Computed values

RPBE//rev-vdW-DF2 predicts that the reaction MoO2Br2* + SiI3* → MoO2Br* + SiBrI3* on the Si-terminated tetragonal MoSi2(112) surface (remark: this method puts whole depositions too far uphill; the surface itself rearranges) has a ΔE of reaction with adsorbates at infinite separation of 0.23 eV.

r2SCAN+rVV10//rev-vdW-DF2 predicts that Ti(NH)Cl2* → TiNCl2* + H* on N/Ti-terminated TiN(100) (remark: this method puts whole depositions too far uphill) has a ΔE of reaction with adsorbates at infinite separation of 0.55 eV.

RPBE//rev-vdW-DF2 gives the surface reaction SiH4* + Br* ⟶ SiH3* + HBr* on the Mo(111) slab (remark: not checked against measurements) a ΔE of reaction with adsorbates at infinite separation of 0.68 eV.

optB88-vdW//rev-vdW-DF2 gives the reaction WF2* + H* → WF* + HF* on W(110) (remark: this method puts whole depositions too far uphill) a ΔE of reaction with adsorbates at infinite separation of 1.88 eV.

RPBE//rev-vdW-DF2 gives decomposition of adsorbed AlH(CH3)I to adsorbed AlHI and adsorbed CH3 on Al/Sc-terminated Al3Sc(111) (remark: this method puts whole depositions too far uphill) a ΔE of reaction with adsorbates at infinite separation of 0.20 eV.

RPBE//rev-vdW-DF2 gives AlHCl(ads) → AlH(ads) + Cl(ads) on Al-terminated γ-TiAl(110) (remark: this method puts whole depositions too far uphill) a ΔE of reaction with adsorbates at infinite separation of 0.27 eV.

RPBE//rev-vdW-DF2 predicts that the dissociation of SiClN(C(CH3)(NCH3))(CH3)* into SiN(C(CH3)(NCH3))(CH3)* and Cl* on Si-terminated IrSi(011) (b < a < c setting) (remark: not checked against measurements) has a ΔE of reaction with adsorbates at infinite separation of -0.34 eV.

rev-vdW-DF2 predicts that C2H5* dissociation into CH3* and CH2* on Ni(111) (remark: not checked against measurements) has a ΔE of reaction with adsorbates at infinite separation of 0.04 eV.

r2SCAN+rVV10//rev-vdW-DF2 predicts that I loss from cyclo[CH(SiI2)CHCHCHCH]* to the surface, giving cyclo[CH(SiI)CHCHCHCH]* + I*, on Ni/Si-terminated NiSi(111) (remark: not checked against measurements) has a ΔE of reaction with adsorbates at infinite separation of -0.44 eV.

rev-vdW-DF2 on r2SCAN+rVV10 geometries gives the reaction Ti-O + H2O → Ti-OH + H-O of one molecule with one Ti-O bond in TiSi2O6 (amorphous) (attack at Ti with 4 O nearest neighbors, breaking a typical 1.81 Å bond to O, which has 1 Si and 1 Ti as neighbors and a bond angle of 155°) (remark: the same calculation in r2SCAN+rVV10 missed its lab check on reaction energies; a learned potential made the glass; the search is unsure in glasses with a metal; the attacked bond doesn't fully break) a reaction energy relative to the gas-phase molecule and the pristine glass (negative = exothermic) of 0.20 eV.

optB88-vdW//rev-vdW-DF2 predicts that the reaction cyclo[CH2CH2CHCHCH]* → CpH* + H* on Ru/Si-terminated CsCl-type RuSi(110) (remark: not checked against measurements) has a ΔE of reaction with adsorbates at infinite separation of 0.08 eV.

r2SCAN+rVV10 gives the etch step (*Ge)SiF3 + F(g) → *Ge• + SiF4(g) (F• breaking the last Si-Ge back bond, from the Si side; once the site has reacted with 2 F2; Ge in place of two of the site's Si neighbours) on dimer-reconstructed Si(100)-(2×1) surface with each dimer atom capped by one F (1.18 nm^2 surface supercell) (remark: not checked against measurements; other bonds change too) a reaction energy from the separated reactants to the separated products of -4.33 eV, an energy of the adsorbed product state with respect to the separated reactants of -4.85 eV and an energy change on desorption of the gaseous product of 0.52 eV.